formula  space group  system  theory  remark  electron affinity (EA) [eV]  experiment
trigonal MoSeTe  P-3m1  two-dimensional (2D) nanosheet, thickness 1 layer  PBE+D3(BJ)  doubtful  3.38  -
orthorhombic silver sulphide(0 1 0) slab  Cmcm  slab thickness = 3.5 Å  DFT-r2SCAN  -  3.35  Ag2S (P21/c): electron affinity = 3.66 eV